First-principles data

crystal; symmetry; method; result
Na₆AgCl₈; Fm-3m, no. 225; DFT-r2SCAN; site-resolved magnetic moment (Ag) 0.37 Bohr magnetons
Na₃Cd₂ZrO₆; C2/m, no. 12; DFT-r2SCAN; site-resolved magnetic moment (Cd) 0.05 Bohr magnetons